VRh (space group P2/m), +1% isotropic strain within the (001) plane / DFT-HSE06 / lowest ω_opt(Γ) (< 0 if imaginary) 121.7 cm-1
HfIn₂Zn (space group I-4m2) / DFT-PBEsol / lowest ω_opt(Γ) (< 0 if imaginary) 52.06 cm-1
RbLiPtF₆ (space group P312) / SevenNet-0 (machine-learned potential) / lowest ω_opt(Γ) (< 0 if imaginary) 59.62 cm-1
CuAl2-type Ta₂Ni, +2% biaxial strain parallel to (100), zero out-of-plane strain / DFT-r2SCAN / lowest ω_opt(Γ) (< 0 if imaginary) 76.52 cm-1
RbKAuBi (space group P2₁/m) / PET-OMAD-S (machine-learned potential) / lowest ω_opt(Γ) (< 0 if imaginary) 11.40 cm-1
TlAuI2 (space group C2/m), -1% uniaxial strain along [001] / DFT-r2SCAN / lowest ω_opt(Γ) (< 0 if imaginary) 26.50 cm-1 / one-third of the trace of the high-frequency dielectric tensor 5.113 / orientationally averaged refractive index in the long-wavelength limit 2.261
CaCo₂SiGa (space group I4mm), cell parameters taken from CaCo₂SiSb / DFT-HSE06 / lowest ω_opt(Γ) (< 0 if imaginary) 147.9 cm-1
LiCaZnF₆ (space group P312), cell parameters taken from LiSrZnF₆ / PET-MAD-S 1.6 (machine-learned potential) / lowest ω_opt(Γ) (< 0 if imaginary) 141.5 cm-1
Ga₂AlN₂As (space group P3m1) / PET-MAD-S 1.6 (machine-learned potential) / lowest ω_opt(Γ) (< 0 if imaginary) 78.13 cm-1
RbIn₄I₅ (space group I4/m), +2.25% biaxial strain parallel to (001), zero out-of-plane strain / DFT-r2SCAN / lowest ω_opt(Γ) (< 0 if imaginary) 12.52 cm-1
LiSe₈ (space group C2/m) / HSE06+D3(BJ) / lowest ω_opt(Γ) (< 0 if imaginary) -27.43 cm-1
La2PdPt (space group Amm2) / DFT-PBEsol / lowest ω_opt(Γ) (< 0 if imaginary) 63.73 cm-1 / electron-phonon coupling constant λ 0.400 / 300 K electron mean free path 6.607 nm
PbSi₃CGe₃ (space group Amm2), +2.25% isotropic strain within the (010) plane / DFT-HSE06 / lowest ω_opt(Γ) (< 0 if imaginary) 54.55 cm-1
MnFeF₆ (space group R-3) / DFT-PBEsol (remark: not the ground state) / lowest ω_opt(Γ) (< 0 if imaginary) 21.20 cm-1
Sc₃In₂N₅ (space group C2/m) / PET-MAD-S 1.6 (machine-learned potential) / lowest ω_opt(Γ) (< 0 if imaginary) 122.1 cm-1 / κl,avg (300 K) 11.71 W m-1 K-1 / average κL at 300 K (isotopically pure) 11.72 W m-1 K-1
hexagonal cadmium(II) telluride, -0.5% [0001] uniaxial strain / DFT-r2SCAN / lowest ω_opt(Γ) (< 0 if imaginary) 27.97 cm-1
dihafnium sulfide (space group P6₃/mmc), -1.2% isotropic strain within the (10-10) plane / DFT-r2SCAN / lowest ω_opt(Γ) (< 0 if imaginary) 79.75 cm-1
Sc4Sb3Se (space group Pmm2) / DFT-r2SCAN / lowest ω_opt(Γ) (< 0 if imaginary) 78.90 cm-1
SnGeAs₂ (space group I-42d) / DFT-r2SCAN (remark: doubtful: it relaxed to a cell whose proportions differ from the given one's by over 8%) / lowest ω_opt(Γ) (< 0 if imaginary) 50.96 cm-1
Mg2BiSbO6 (space group R-3) / HISS / lowest ω_opt(Γ) (< 0 if imaginary) 106.0 cm-1
SrAg₅ (space group F-43m), P = 0.5 GPa / DFT-PBEsol / lowest ω_opt(Γ) (< 0 if imaginary) 53.23 cm-1
Li8Al (space group I4/mmm) / SevenNet-l3i5 (machine-learned potential) (remark: doubtful: it relaxed to a cell whose proportions differ from the given one's by over 8%) / lowest ω_opt(Γ) (< 0 if imaginary) 155.6 cm-1
Sr₂Sn (space group Fm-3m) / DFT (LDA) / lowest ω_opt(Γ) (< 0 if imaginary) 111.6 cm-1
zinc orthosilicate (space group P-3m1) / DFT-PBEsol (remark: doubtful: two programs disagree under PBEsol) / lowest ω_opt(Γ) (< 0 if imaginary) 13.08 cm-1